DFT results

1. Cl1 Cu1 O2 Sr2 (R3̄m, No. 166), gap: HSE06: the Bethe-Salpeter equation (on r2SCAN's bands) BSE-calculated electron–hole binding energy of the lowest-lying spin-singlet exciton 1.377 eV, splitting between the lowest singlet and the lowest bright exciton 63 meV, splitting between the lowest singlet and the first non-dark singlet 63 meV, total oscillator strength f_tot of the first bright exciton 0.11 per nm³, oscillator strength of the first bright exciton along its strongest polarization direction 0.2 per nm³, energy of the lowest singlet exciton relative to the lowest triplet 319.6 meV
2. In2 O5 Ti1 (Pnma, No. 62), gap: HSE06: the Bethe-Salpeter equation (on r2SCAN's bands) BSE-calculated electron–hole binding energy of the lowest-lying spin-singlet exciton 0.175 eV, splitting between the lowest singlet and the lowest bright exciton 136 meV, splitting between the lowest singlet and the first non-dark singlet 0.000 meV
3. Mg3 S2 Se1 (Cc, No. 9): the Bethe-Salpeter equation (on r2SCAN's bands) BSE-calculated electron–hole binding energy of the lowest-lying spin-singlet exciton 0.242 eV, splitting between the lowest singlet and the lowest bright exciton 0.000 meV, splitting between the lowest singlet and the first non-dark singlet 0.000 meV, total oscillator strength f_tot of the first bright exciton 0.79 per nm³, oscillator strength of the first bright exciton along its strongest polarization direction 2.4 per nm³, energy of the lowest singlet exciton relative to the lowest triplet 23.0 meV
4. O5 Sr3 Ti1 (I4/mcm, No. 140): the Bethe-Salpeter equation (on r2SCAN's bands) BSE-calculated electron–hole binding energy of the lowest-lying spin-singlet exciton 0.632 eV, splitting between the lowest singlet and the lowest bright exciton 257 meV, splitting between the lowest singlet and the first non-dark singlet 24 meV, total oscillator strength f_tot of the first bright exciton 0.70 per nm³, oscillator strength of the first bright exciton along its strongest polarization direction 2.1 per nm³, energy of the lowest singlet exciton relative to the lowest triplet 18.7 meV
5. Ge1 Hf3 O8 (I4̄2m, No. 121), gap: G0W0: the Bethe-Salpeter equation (on r2SCAN's bands) BSE-calculated electron–hole binding energy of the lowest-lying spin-singlet exciton 0.756 eV, splitting between the lowest singlet and the lowest bright exciton 163 meV, splitting between the lowest singlet and the first non-dark singlet 0.000 meV, total oscillator strength f_tot of the first bright exciton 1.67 per nm³, oscillator strength of the first bright exciton along its strongest polarization direction 5.0 per nm³, energy of the lowest singlet exciton relative to the lowest triplet 53.5 meV
6. K1 O2 Sn1 (P1̄, No. 2), gap: HSE06: the Bethe-Salpeter equation (on r2SCAN's bands) BSE-calculated electron–hole binding energy of the lowest-lying spin-singlet exciton 0.844 eV, splitting between the lowest singlet and the lowest bright exciton 0.000 meV, splitting between the lowest singlet and the first non-dark singlet 0.000 meV, total oscillator strength f_tot of the first bright exciton 1.75 per nm³, oscillator strength of the first bright exciton along its strongest polarization direction 5.3 per nm³, energy of the lowest singlet exciton relative to the lowest triplet 678.0 meV
7. Pb2HfTiO6 (I4mm): the Bethe-Salpeter equation (on r2SCAN's bands) BSE-calculated electron–hole binding energy of the lowest-lying spin-singlet exciton 0.308 eV, splitting between the lowest singlet and the lowest bright exciton 186 meV, energy of the lowest singlet exciton relative to the lowest triplet 15.5 meV
8. ordered inverse spinel Mg₂TiO₄, gap: HSE06: the Bethe-Salpeter equation (on r2SCAN's bands) BSE-calculated electron–hole binding energy of the lowest-lying spin-singlet exciton 1.446 eV, splitting between the lowest singlet and the lowest bright exciton 0.000 meV, splitting between the lowest singlet and the first non-dark singlet 0.000 meV, total oscillator strength f_tot of the first bright exciton 0.14 per nm³, oscillator strength of the first bright exciton along its strongest polarization direction 0.4 per nm³, energy of the lowest singlet exciton relative to the lowest triplet 137.2 meV
9. lizardite-1T (Mg₃Si₂O₅(OH)₄): the Bethe-Salpeter equation (on r2SCAN's bands) BSE-calculated electron–hole binding energy of the lowest-lying spin-singlet exciton 0.882 eV, splitting between the lowest singlet and the lowest bright exciton 0.000 meV, splitting between the lowest singlet and the first non-dark singlet 0.000 meV, total oscillator strength f_tot of the first bright exciton 1.52 per nm³, oscillator strength of the first bright exciton along its strongest polarization direction 2.3 per nm³, energy of the lowest singlet exciton relative to the lowest triplet 157.6 meV
10. N1 O32 P7 Sb8 (Cm, No. 8): the Bethe-Salpeter equation (on r2SCAN's bands) BSE-calculated electron–hole binding energy of the lowest-lying spin-singlet exciton 1.609 eV, energy of the lowest singlet exciton relative to the lowest triplet 398.9 meV
11. P1 S4 Y1 (P1̄, No. 2), gap: G0W0: the Bethe-Salpeter equation (on r2SCAN's bands) BSE-calculated electron–hole binding energy of the lowest-lying spin-singlet exciton 0.461 eV, splitting between the lowest singlet and the first non-dark singlet 0.000 meV, energy of the lowest singlet exciton relative to the lowest triplet 100.6 meV
12. La8 O24 Sb1 Sc7 (P1̄, No. 2): the Bethe-Salpeter equation (on r2SCAN's bands) BSE-calculated electron–hole binding energy of the lowest-lying spin-singlet exciton 0.446 eV, energy of the lowest singlet exciton relative to the lowest triplet 214.3 meV
13. F2 H1 N1 O3 Xe1 (Pnma, No. 62), gap: HSE06: the Bethe-Salpeter equation (on r2SCAN's bands) BSE-calculated electron–hole binding energy of the lowest-lying spin-singlet exciton 3.378 eV, splitting between the lowest singlet and the lowest bright exciton 1960 meV, splitting between the lowest singlet and the first non-dark singlet 1960 meV, total oscillator strength f_tot of the first bright exciton 0.14 per nm³, oscillator strength of the first bright exciton along its strongest polarization direction 0.4 per nm³, energy of the lowest singlet exciton relative to the lowest triplet 543.3 meV
14. O8 V2 Zn3 (Cmce, No. 64), gap: HSE06: the Bethe-Salpeter equation (on r2SCAN's bands) BSE-calculated electron–hole binding energy of the lowest-lying spin-singlet exciton 0.955 eV, splitting between the lowest singlet and the lowest bright exciton 197 meV, splitting between the lowest singlet and the first non-dark singlet 0.000 meV, total oscillator strength f_tot of the first bright exciton 0.58 per nm³, oscillator strength of the first bright exciton along its strongest polarization direction 1.7 per nm³, energy of the lowest singlet exciton relative to the lowest triplet 255.8 meV
15. Al2 S4 Sr1 (Cccm, No. 66), gap: HSE06: the Bethe-Salpeter equation (on r2SCAN's bands) BSE-calculated electron–hole binding energy of the lowest-lying spin-singlet exciton 0.389 eV, splitting between the lowest singlet and the lowest bright exciton 200 meV, splitting between the lowest singlet and the first non-dark singlet 141 meV
16. Ba2 I1 In1 O3 (P4/nmm, No. 129), gap: HSE06: the Bethe-Salpeter equation (on r2SCAN's bands) BSE-calculated electron–hole binding energy of the lowest-lying spin-singlet exciton 0.259 eV, splitting between the lowest singlet and the first non-dark singlet 0.000 meV, energy of the lowest singlet exciton relative to the lowest triplet 13.5 meV
17. wolframite InTaO4 (P2/c): the Bethe-Salpeter equation (on r2SCAN's bands) BSE-calculated electron–hole binding energy of the lowest-lying spin-singlet exciton 0.730 eV, splitting between the lowest singlet and the lowest bright exciton 92 meV, splitting between the lowest singlet and the first non-dark singlet 92 meV, total oscillator strength f_tot of the first bright exciton 0.23 per nm³, oscillator strength of the first bright exciton along its strongest polarization direction 0.7 per nm³, energy of the lowest singlet exciton relative to the lowest triplet 141.7 meV